At the HSE06 level, HfZrTeSe in Pm (1 + 1 superlattice) shows a calculated band gap of 0.00 eV.
At the r²SCAN level, Hf2Ir3Ni3 in Pmmm shows a volume of 14.1 Å³/atom.
According to HSE06, ordered KAu₂As₀.₅P₀.₅ in #7 (SL with (m, n) = (2, 2)) (remark: doubtful) has a volume of 32.6 Å³/atom.
At the PBEsol level, Cu₂SnSTe₂ in #44 shows a calculated band gap of 0.00 eV.
At the PBEsol level, Rh4Ni in I4/mmm shows a volume of 12.9 Å³/atom.
At the SCAN level, Zn₂VSe₂S₂ in #5 (SL with (m, n) = (1, 1)) shows a magnetic moment of 0.14 μB/atom.
At the MS0 level, TiMoCu in P4/nmm (remark: doubtful: it includes the strain energy of another functional's geometry) shows a formation energy of -0.19 eV/atom.
At the HSE06 level, ordered CaZn₀.₅Cd₀.₅P in #8 (SL with (m, n) = (1, 1)) shows a formation energy of -0.78 eV/atom.